Computed values

Q: What does LAK on r²SCAN geometries give for a Zn atom (bonded to 4 O; 2.56 Å from the defect) at an O vacancy holding two H (charge 0; as two H on metals; the missing O was bonded to 1 Ga and 2 Zn; nearest metals Zn at 1.7 Å, Ga at 2.2 Å, Zn at 2.6 Å, Zn at 3.3 Å and Ga at 3.7 Å) in amorphous InGaZnO₄ with a low mass density of 5.53 g cm⁻³ (remark: such values missed their lab check; a learned potential made the glass; includes a lasting rearrangement of the glass)?
A: The C_Q(⁶⁷Zn) is -30.7 MHz.